Simulation summary

## Ti2B2C (P-6m2)
DFT-r2SCAN results
E_f: -0.77 eV/atom

## TlGe2SbSe6 (P1)
r²SCAN+rVV10 results
E_f: -0.31 eV/atom

## La4Hf3O12 (R-3)
DFT-r2SCAN results
E_f: -3.79 eV/atom

## LiLa2N6 (C2/m)
DFT-r2SCAN results
E_f: -0.71 eV/atom